Calculated properties

c-[C(C(C)(CH2))CH(O)CHC(C)CHCH]* + O* → c-[C(C(C)(CH2))CH(O)CC(C)CHCH]* + OH* on Ru(0001) / optB88-vdW//rev-vdW-DF2 (remark: the same calculation in rev-vdW-DF2 missed its lab check) / barrier height from the separately adsorbed reactants: 2.21 eV